Calculated properties

amorphous HfO₂ with 6.7 OH per nm² on which Mo(cht)(CO)₃ has adsorbed as Mo(cht)(CO)₂* with release of CO, reaction Mo(cht)(CO)2* + H2 → Mo(cht)(CO)(H2)* + CO (with further changes of bonds), supercell area of 1.19 nm² / HSE06-D3(BJ)//r2SCAN+rVV10 (remark: not checked against measurements; a higher saddle may lie on the way; a lower path may exist; one patch of a glass that a learned potential made; the precursor's own reaction is doubtful; the reference surface relaxed to a lower form; the surface rearranged as it relaxed) / barrier height measured from the adsorbed state: 2.51 eV / apparent barrier (transition state vs. separated reactants): 2.39 eV
TiN(100) (clean surface), reaction MoO2Br2 → MoO2Br* + Br* at a full inhibitor layer of acetylacetone (enol) (bound by Hacac → C5H7O2* + ½ H2; 3.4 per nm²), less one molecule per cell,, surface cell area 1.78 nm², p = 10 Pa / transition-state theory on r2SCAN+rVV10 (remark: not checked against measurements; from a constrained structure, not a true saddle; the adsorbed precursor is ionized, so this holds only at about one per cell; the top may be a constrained point on the way into the layer; with estimated vibrations) / log10 of the prefactor of the reaction from the adsorbed state in s⁻¹ at 400 °C: 11.5 / base-10 logarithm of the unimolecular rate constant from the adsorbed state in s⁻¹ at 400 °C: 11.7